Task: estimate the SCAN result for Ru3Co (Imm2) ([010] axis strained uniaxially by +3%).
Answer: electronic density of states near the Fermi level (within about 0.2 eV) 0.967 states/eV per atom, average band velocity magnitude at EF 4.185 10⁵ m/s, degree of spin polarisation around EF 0.37 % and largest single-site spin moment (m_max) 1.464 μ_B

Task: estimate the TPSS result for FeCo3 (Pmm2) (+1% biaxial strain in the (001) plane).
Answer: electronic density of states near the Fermi level (within about 0.2 eV) 1.093 states/eV per atom, average band velocity magnitude at EF 2.309 10⁵ m/s, degree of spin polarisation around EF -69.39 % and largest single-site spin moment (m_max) 2.458 μ_B

Q: What does WC give for CaPd2Ge2 (I4/mmm) (at 8 GPa)?
A: The electronic density of states near the Fermi level (within about 0.2 eV) is 0.526 states/eV per atom.

Q: What does LDA (VWN) give for AuCuSn2 (P-3m1) (-4.5% uniaxial strain along [1-100])?
A: The electronic density of states near the Fermi level (within about 0.2 eV) is 0.354 states/eV per atom and the average band velocity magnitude at EF is 10.77 10⁵ m/s.

Task: estimate the r2SCAN result for In2NP (R3m).
Answer: electronic density of states near the Fermi level (within about 0.2 eV) 0.093 states/eV per atom

Task: estimate the rev-vdW-DF2 result for Si3C2Sn (P3m1) (at 6 GPa).
Answer: electronic density of states near the Fermi level (within about 0.2 eV) 0.279 states/eV per atom

Q: What does TPSS give for NbWO5 (I4mm) (under 8 GPa)?
A: The electronic density of states near the Fermi level (within about 0.2 eV) is 0.257 states/eV per atom.

Task: estimate the PBEsol result for Co3Pt3PdZn (P4mm).
Answer: electronic density of states near the Fermi level (within about 0.2 eV) 1.010 states/eV per atom, degree of spin polarisation around EF -63.59 % and largest single-site spin moment (m_max) 1.883 μ_B